Computed values

We ran DFT-r2SCAN on the coincidence interface of NiAl(110) with bcc Ta(110) (2:3 coincidence cell, rotation angle 0°, Ta strained by 0.1% and 0.1%) (remark: an idealized interface) and found that its shortest Al-Ta distance across the interface is 2.77 Å and its shortest Ni-Ta distance across the interface is 2.67 Å.